Crystal, Symmetry, Method, Result
tin disulfide, I-42d, r2SCAN+rVV10, volume 27.0 Å³/atom
Pt5GaSb, P4/mmm, hybrid DFT (HSE06), computed band gap 0.00 eV